Relaxed structures from a DFT study of N on O's site near the interface of amorphous HfO2 on amorphous InGa3Zn2O8

They can include metastable forms and reference structures, such as a clean host or a free molecule. Learned potentials proposed many of the starting structures, and made any amorphous part.

A periodic cell (Ga60Hf80In20NO319Zn40, charge +4, net moment 1 μB), relaxed in HSE06:
520
Lattice="11 11 0 -11 11 0 0 0 25.96" pbc="T T T"
O -4.762 8.42 0.013
Ga 0.812 4.834 0.196
Ga 0.849 15.851 0.215
O 0.615 1.34 0.394
O 0.639 12.332 0.373
Ga -9.209 9.348 0.573
Ga 1.798 9.339 0.564
O 4.518 5.717 0.681
O -6.74 10.991 0.67
O 4.289 10.978 0.668
O 4.464 16.756 0.739
O 0.6 18.968 0.771
O -0.741 5.837 0.94
O 0.444 8.107 0.864
O 3.447 8.438 0.873
O -7.568 8.465 0.941
Zn -6.24 12.874 1.025
Zn 4.745 12.895 1.008
O -0.772 16.824 0.962
In -1.284 2.456 1.11
In -1.247 13.408 1.11
O -3.289 9.937 1.31
O 7.649 9.989 1.297
O 1.819 5.518 1.646
O -3.843 5.855 1.709
Zn -3.707 11.82 1.705
Zn 7.251 11.876 1.71
O 1.798 16.492 1.711
O -3.819 16.847 1.697
Zn -3.943 7.965 1.779
Zn 7.073 7.96 1.794
In -1.209 9.768 1.823
In 9.726 9.861 1.855
O -10.033 10.348 1.936
O 1.066 10.367 1.948
Ga -6.525 9.764 2.1
Ga 4.498 9.778 2.109
Ga -9.627 12.296 2.142
Ga 1.408 12.274 2.13
O 6.202 13.632 2.141
Zn -5.261 15.549 2.135
Zn 5.682 15.592 2.09
O -7.872 13.03 2.194
O 3.149 13.015 2.197
O -4.778 13.591 2.156
Ga 0.505 6.772 2.267
Ga 0.479 17.77 2.281
O -1.956 18.833 2.306
O 0.569 3.044 2.387
In 3.467 6.766 2.42
O -2.007 7.753 2.36
O 0.586 14.004 2.386
Ga -2.13 5.629 2.549
O -1.642 11.818 2.459
O 9.3 11.886 2.484
Ga -2.113 16.558 2.52
In 3.426 17.767 2.484
O -2.119 3.742 2.557
O -2.113 14.683 2.554
Zn 2.607 3.852 2.697
Zn 2.619 14.828 2.719
O 5.212 8.073 2.847
O -5.8 8.069 2.873
O -5.251 11.03 2.976
O 5.756 11.064 3.004
O 1.736 7.846 3.118
O 1.664 18.858 3.173
O 4.223 4.931 3.357
O 4.21 15.904 3.38
O 3.35 10.148 3.498
O -7.708 10.172 3.453
O -0.414 5.804 3.552
Zn -3.434 13.804 3.646
Zn 7.523 13.895 3.624
O -0.436 16.768 3.551
Ga 1.519 9.639 3.734
Ga -9.542 9.671 3.725
Zn -6.988 11.998 3.705
Zn 4.037 12.003 3.728
Ga 0.152 4.079 3.892
Ga 0.162 15.051 3.874
O -0.698 9.606 3.967
O -0.744 20.669 4.007
O 1.179 11.73 4.079
O -9.866 11.761 4.067
O -2.855 17.075 4.241
O -2.823 6.041 4.324
Ga -4.252 10.638 4.441
In -1.951 7.941 4.507
Ga 6.725 10.652 4.488
In -0.907 11.761 4.475
In 10.05 11.816 4.514
In -1.981 18.967 4.465
O 1.896 4.287 4.558
O 1.879 15.251 4.589
Ga -5.542 7.865 4.706
Ga 5.41 7.879 4.713
O -3.902 8.881 4.695
O 7.064 8.882 4.669
O 3.473 6.926 4.885
O -2.989 11.982 4.887
O 3.437 17.878 4.872
O -0.76 2.972 5.041
O 7.997 11.964 4.966
O -0.745 13.935 5.015
O -4.42 14.577 5.07
O 6.588 14.56 5.117
Ga 3.443 5.089 5.159
Ga 3.444 16.039 5.17
O -7.336 12.906 5.309
O 3.674 12.963 5.296
Ga -3.808 16.211 5.501
Ga -3.795 5.183 5.576
O 1.609 9.271 5.593
O 1.6 20.351 5.59
O -5.121 6.428 5.726
O 5.876 6.441 5.72
O -5.121 11.247 5.948
O 5.854 11.218 6.007
In -9.132 12.223 6.026
In 1.903 12.219 6.014
Zn -5.976 13.936 6.132
Ga 2.733 19.04 6.076
Ga 2.771 8.025 6.16
Zn 5.055 13.895 6.198
O -6.449 8.694 6.29
O 4.577 8.681 6.385
O -1.289 18.903 6.418
O -1.309 7.894 6.487
O -0.195 11.273 6.511
O -0.215 0.345 6.567
Zn -0.031 20.34 6.649
Zn 0.023 9.273 6.699
Ga -3.571 12.159 6.709
Ga -0.569 3.392 6.811
O 4.045 4.55 6.85
Ga 7.412 12.1 6.783
Ga -0.54 14.408 6.765
O 4.061 15.534 6.855
Ga -6.28 10.387 7.019
Ga 4.745 10.365 7.158
O -3.081 16.226 7.222
O 1.046 2.642 7.32
O -0.444 5.138 7.297
O -3.049 5.156 7.291
O 0.991 13.552 7.346
O -0.482 16.136 7.286
Zn -5.373 7.226 7.414
Zn 5.662 7.217 7.434
O -7.96 11.002 7.424
O 3.029 10.994 7.398
O -4.727 13.345 7.537
O -1.955 13.339 7.476
O -1.929 2.336 7.592
Ga -1.846 6.554 7.625
O 6.292 13.31 7.612
Ga -1.919 17.651 7.598
O 2.081 7.382 7.738
O -2.708 10.8 7.714
O 2.051 18.46 7.685
O 8.276 10.755 7.795
Ga -1.082 11.694 8.081
O -3.623 7.595 8.245
O 7.392 7.653 8.249
Ga 9.87 11.652 8.2
Zn 0.918 16.927 8.206
Zn 0.95 5.863 8.292
O -5.2 10.22 8.518
In -3.306 14.646 8.577
In -3.343 3.596 8.702
Ga -3.439 9.368 8.695
O 0.462 9.721 8.654
O 5.76 10.407 8.681
O 0.378 20.816 8.651
Ga 4.18 4.699 8.79
Ga 4.192 15.646 8.777
O 4.57 6.634 8.949
O -6.454 6.708 8.926
Ga 7.422 9.415 8.884
Ga -8.841 10.336 8.901
Ga 2.219 10.305 8.901
Zn 1.732 2.663 9.033
Zn 1.81 13.58 9.012
O -0.782 6.85 9.242
Zn -5.606 12.779 9.212
O -7.256 13.913 9.195
O 3.773 13.851 9.183
O -0.824 17.929 9.167
Zn 5.414 12.546 9.257
Ga 2.84 18.394 9.409
Ga 2.851 7.384 9.488
O 2.392 16.453 9.521
O 2.389 5.454 9.642
O 3.476 9.155 9.599
O -4.962 15.592 9.638
O 5.983 15.657 9.591
O -7.599 9.202 9.701
O -1.01 12.015 9.889
Ga -0.252 8.638 10.002
O -2.055 9.266 9.989
O 1.976 11.727 9.996
O -9.08 11.778 9.97
O 9.85 12.002 10.032
O -3.824 13.073 9.985
Ga -0.322 19.694 9.98
O 8.907 9.323 10.141
O 7.133 13.069 10.131
In -4.718 6.653 10.225
Ga -5.995 9.98 10.223
In 6.308 6.623 10.265
O -2.128 15.196 10.33
O -2.151 4.153 10.488
O 6.397 8.788 10.538
O 1.315 18.803 10.527
O -4.643 8.824 10.606
Ga -1.433 16.884 10.626
Ga -1.448 5.856 10.718
O 1.369 7.822 10.676
Ga 4.853 9.88 10.72
O -6.18 11.692 10.74
O 1.145 3.136 10.791
Ga -2.605 12.017 10.804
O 1.188 14.128 10.757
O 4.791 11.702 10.886
Ga 8.268 11.942 11.037
Zn 0.421 0.424 11.099
Zn 0.49 11.337 11.091
O -2.873 6.863 11.171
In -7.763 12.966 11.235
O -2.835 17.846 11.201
In 3.24 12.98 11.306
Ga 1.883 15.827 11.294
Ga 1.867 4.793 11.447
Zn -3.78 14.641 11.387
Ga -3.005 8.812 11.59
Zn 7.194 14.489 11.586
O 0.024 16.333 11.582
O -0.014 5.307 11.721
Ga 7.944 8.786 11.713
O 3.545 15.023 11.692
O 3.533 3.956 11.783
O -0.051 9.53 11.844
O 0.061 20.579 11.812
In -0.757 3.159 12.044
O 5.246 6.453 12.048
O -5.917 6.743 11.989
O -2.995 10.729 12.033
In -0.649 14.188 11.982
O 7.685 10.665 12.225
O -2.609 13.218 12.307
O 4.487 9.286 12.414
Ga 1.131 18.997 12.389
O 8.281 13.1 12.54
Ga 1.109 8.041 12.557
Ga 4.669 16.081 12.582
Ga 4.786 4.846 12.701
O -0.131 12.21 12.691
O 2.131 17.234 12.748
O -0.121 1.26 12.768
O 2.143 6.268 12.897
O -8.271 11.888 12.922
O 2.652 11.932 13.005
O -4.794 14.671 13.022
O 6.228 15.207 13.003
Zn -1.229 10.585 13.09
Zn 5.695 7.993 13.234
O -5.825 9.861 13.182
Zn -5.034 7.822 13.341
O 1.23 3.641 13.367
O 7.615 8.222 13.425
O -3.21 8.343 13.353
Zn 10.299 10.359 13.438
O 1.139 14.611 13.367
O -0.358 18.413 13.384
O -0.365 7.337 13.468
Zn 3.424 10.215 13.612
O -1.402 15.401 13.62
Zn -7.741 10.216 13.665
O -1.335 4.22 13.828
Hf -3.75 12.363 13.777
Hf 0.305 16.523 13.771
O 2.29 19.57 13.755
Hf 0.287 5.461 13.914
N -5.055 10.582 13.944
Hf 1.4 1.828 14.113
O 2.098 8.586 14.119
Hf 7.352 11.822 14.082
Hf 1.284 12.809 14.179
O 4.272 16.213 14.432
O 4.451 5.137 14.537
Zn -2.185 18.18 14.485
Zn -1.985 7.443 14.573
O -2.387 11.138 14.623
O 8.862 10.686 14.728
O 5.583 13.053 14.697
Hf 3.18 17.952 14.703
Hf 3.219 6.835 14.754
O -5.601 12.937 14.857
O -5.987 7.769 15.014
O 4.925 7.924 15.025
O -10.481 10.871 15.003
Hf 5.779 15.041 15.057
O -3.21 13.648 15.209
Hf -5.033 14.896 15.205
O -5.207 10.393 15.273
O 6.056 10.649 15.284
O 0.486 10.975 15.282
O -0.444 13.372 15.275
O 1.688 16.706 15.312
O 1.696 5.602 15.432
O 8.322 13.14 15.363
O -3.586 16.276 15.381
O 3.307 10.557 15.532
O -7.89 10.478 15.595
O -8.217 13.245 15.596
O 2.647 13.344 15.631
Hf -1.71 15.014 15.639
O -0.856 16.908 15.555
O 0.116 2.332 15.664
O -3.641 5.057 15.67
O -0.873 5.899 15.68
Hf -1.814 4.036 15.837
Hf -1.228 11.76 16.102
Hf 9.845 11.868 16.095
Hf 4.545 12.01 16.12
O -3.01 7.901 16.151
Hf 1.594 9.464 16.155
Hf -6.654 11.899 16.224
O -3.141 18.701 16.27
Hf 1.361 20.563 16.366
Hf 6.122 8.928 16.452
O 2.71 7.636 16.64
Hf -4.864 8.653 16.564
O 2.609 18.765 16.583
O 0.004 8.117 16.747
O -0.076 19.046 16.676
O 5.372 14.89 17.041
O 0.089 15.042 17.022
Hf 0.702 17.185 17.017
Hf 0.704 6.205 17.131
Hf 1.721 3.006 17.177
O -0.061 4.092 17.171
O -5.225 15.163 17.256
Hf -3.835 16.967 17.328
Hf 1.914 14.069 17.353
O -0.588 21.374 17.369
O -2.426 15.457 17.524
O -5.544 7.094 17.624
O 5.518 7.17 17.596
O -1.009 10.357 17.555
O -5.095 12.111 17.58
O 5.878 12.158 17.622
Hf -1.808 19.566 17.728
O -2.573 4.162 17.753
Hf -1.855 8.434 17.8
O 7.596 9.828 17.764
O -1.578 12.861 17.814
O -1.536 1.69 17.931
Hf -4.128 5.508 17.854
O -6.109 9.667 17.927
O 2.185 10.081 17.89
O -7.48 12.959 17.939
O -3.562 9.582 17.961
O 4.987 9.635 17.991
O -8.851 10.122 18.028
O 3.485 12.879 17.97
O 2.239 15.952 18.029
O 2.182 4.81 18.058
O 1.054 1.708 18.504
Hf 3.699 7.997 18.486
Hf -7.396 8.098 18.486
O 0.956 12.728 18.502
O -2.774 6.772 18.694
Hf -5.659 13.74 18.727
O -2.658 17.964 18.692
Hf 5.261 13.794 18.841
Hf -0.99 14.669 18.814
O -0.256 16.811 18.857
Hf -0.992 3.539 18.967
O -0.256 5.739 18.956
O 1.669 7.467 19.03
O 1.624 18.601 19.037
Hf -4.574 10.87 19.23
Hf 6.418 10.94 19.248
Hf -0.921 11.477 19.236
Hf 10.115 11.263 19.27
Hf 2.654 11.441 19.356
Hf -8.292 11.543 19.403
O 6.104 15.668 19.477
O -0.808 19.857 19.466
O -0.885 8.36 19.589
O -4.014 13.184 19.739
O 3.787 17.479 19.723
O 3.86 6.373 19.756
O 6.891 13.039 19.815
Hf 1.73 16.699 19.935
Hf 1.713 5.564 19.957
O 4.605 11.901 20.017
O -6.314 11.963 19.997
O 3.254 9.397 20.097
O 0.747 10.739 20.139
O -2.63 10.815 20.109
O 8.339 10.791 20.129
O -2.275 15.549 20.095
O -7.743 9.459 20.151
O 0.688 14.925 20.225
O 0.691 3.827 20.314
O -2.148 4.45 20.332
O -1.069 1.945 20.436
O -10.136 10.933 20.357
O -1.182 13.147 20.442
O -6.378 14.605 20.397
Hf -1.558 17.432 20.442
Hf -1.563 6.451 20.49
Hf 0.93 8.735 20.548
O 4.166 14.437 20.456
Hf 0.982 19.86 20.595
O -4.861 9.741 20.919
O 6.148 9.749 20.966
O 2.29 12.635 21.108
O -8.507 12.817 21.067
Hf 4.667 16.325 21.237
O 0.35 17.867 21.238
O 0.375 6.762 21.314
O -2.95 7.675 21.339
Hf -3.338 14.252 21.327
Hf 7.47 14.287 21.3
O -2.872 18.693 21.311
Hf 4.582 5.392 21.436
Hf 0.589 2.175 21.52
Hf 0.51 13.368 21.55
O 2.542 5.497 21.809
Hf -2.88 9.621 21.811
Hf 8.129 9.637 21.829
O -4.386 15.963 21.771
O 2.57 16.588 21.76
Hf -6.621 9.054 21.919
Hf 4.357 9.085 21.879
O -0.703 20.513 21.947
O -4.436 4.938 22.017
O -5.753 7.188 22.035
O -0.718 9.461 21.952
Hf -6.705 13.023 22.028
Hf 4.137 13.021 22.031
O 5.29 7.223 22.064
O 2.278 8.399 22.145
O 2.278 19.439 22.19
O -1.903 16.588 22.364
O -1.919 5.716 22.534
O -6.745 11.004 22.535
O 4.159 10.977 22.531
O -4.713 13.167 22.506
O 6.137 13.166 22.525
O -2.384 2.785 22.89
O -6.777 14.947 22.95
O 4.169 14.998 22.919
Hf -3.75 17.666 22.906
Hf -3.805 6.705 22.982
O -2.28 13.823 22.987
O 0.432 3.391 23.105
Hf 1.581 6.766 23.124
O 0.463 14.534 23.129
Hf 1.598 17.765 23.116
O 0.485 0.887 23.232
O 0.4 11.97 23.224
O -3.882 8.757 23.443
O 7.254 8.666 23.493
O -2.328 10.745 23.484
O 8.686 10.737 23.522
Hf -1.343 4.291 23.809
Hf -0.331 10.165 23.761
Hf -0.327 21.143 23.789
Hf -1.384 15.428 23.943
O 0.33 8.207 23.998
O -6.752 8.947 24.034
O 4.287 8.946 24.019
O -7.835 12.716 24.03
O 3.136 12.721 24.029
O 0.264 19.187 23.966
O 5.806 5.941 24.406
O 3.119 6.349 24.374
Hf 7.058 13.222 24.418
O 3.074 17.383 24.409
O 0.263 5.771 24.503
O -5.243 5.979 24.491
Hf -3.883 13.188 24.452
O 0.29 16.797 24.543
Hf -7.085 10.877 24.589
Hf 3.895 10.87 24.58
O -2.463 17.445 24.638
Hf 1.262 2.169 24.678
O -4.926 11.315 24.712
O 6.064 11.304 24.675
Hf 1.241 13.208 24.669
O -2.621 6.762 24.778
Hf 4.116 15.504 24.817
Hf 4.118 4.463 24.872
O -2.992 3.975 24.99
O -9.099 10.288 24.975
O 1.911 10.277 24.96
Hf -3.508 9.935 25.143
O -3.004 14.915 25.097
Hf 7.481 9.953 25.151
Hf 4.647 7.456 25.323
Hf -0.841 7.35 25.4
Hf -6.4 7.469 25.388
O -5.595 13.985 25.421
O 5.388 14.013 25.411
Hf -0.836 18.364 25.439
O -0.359 3.478 25.514
O 2.292 3.822 25.48
O -1.401 9.43 25.494
O -0.345 14.496 25.542
O 2.306 14.838 25.486
O -1.404 20.403 25.554
Zn -3.779 5.514 25.803
Zn -3.826 16.499 25.794
O 6.33 8.325 25.941
O -2.773 12.277 25.898
O 8.183 12.34 25.891
